{"compound": "C₉H₇ClO₂", "space_group": "P2₁/c", "method": "r2SCAN + spin-orbit coupling", "hole-band spin splitting [meV]": 0.00, "k-linear spin-splitting coefficient of the valence band [eV Å]": 0.00, "magnitude of the conduction-band spin splitting [meV]": 0.00, "conduction-band spin-splitting coefficient α [eV Å]": 0.00}
{"compound": "PSe", "space_group": "P21/c", "method": "r2SCAN + spin-orbit coupling", "hole-band spin splitting [meV]": 0.00, "k-linear spin-splitting coefficient of the valence band [eV Å]": 0.00, "magnitude of the conduction-band spin splitting [meV]": 0.00, "conduction-band spin-splitting coefficient α [eV Å]": 0.00}
{"compound": "Rb₂Ag₂ZrSe₃S", "space_group": "P1", "method": "r2SCAN + spin-orbit coupling", "hole-band spin splitting [meV]": 23, "k-linear spin-splitting coefficient of the valence band [eV Å]": 0.11, "magnitude of the conduction-band spin splitting [meV]": 0.00}
{"compound": "BaCdOTe", "space_group": "P63mc", "method": "r2SCAN + spin-orbit coupling", "hole-band spin splitting [meV]": 0.00, "magnitude of the conduction-band spin splitting [meV]": 13, "conduction-band spin-splitting coefficient α [eV Å]": 0.44}